According to GFN1-xTB (tight binding), Si2GeC (P63mc, No. 186) has a density of states within about 0.4 eV of the Fermi level of 0.078 states/eV per atom and an energy of mixing from SiC and SiGe in the P63mc structure of 272.0 meV/atom.

According to PBEsol, the Ta2O5(110) surface (Cmmm, No. 65) (11.1 Å film) has a surface energy of 0.69 J/m2.

At the PBE level, the HfVO4(010) surface (Cmmm, No. 65) (10.0 Å film) shows a mean distance to the nearest neighbour of 1.951 Å, a distance between the film's outermost nuclei of 9.003 Å and a shortest distance between two atoms of 1.833 Å.

At the LDA level, a substitutional germanium impurity at the phosphorus site (site 3 of 3) in TaNb3AsP3 (Cm, No. 8) (1 in 9) (remark: doubtful: it includes the strain energy of another functional's geometry) shows a substitution energy of 1.90 eV.

At the LDA level, the Ga2Te5(100) surface (I4/m, No. 87) (7.9 Å film) (remark: doubtful: it includes the strain energy of another functional's geometry) shows a surface energy of 0.30 J/m2.

According to LDA, a sheet of NbSnS2Se2 (Cm) (2 layers) has a density of states within about 0.2 eV of the Fermi level of 0.429 states/eV per atom.

At the PBE level, a free-standing 2D crystal of W2SSe3 (Pmn21, No. 31) (3 layers) (remark: doubtful) shows an electron affinity of 4.36 eV.

At the PBE level, a (001)-oriented film of Cu (about 11 Å thick, with Pd for the outermost Cu) shows a mean distance to the nearest neighbour of 2.569 Å, a height between the outermost atoms of 9.356 Å and a distance from a replaced site to the nearest atom of the rest of the film of 2.664 Å.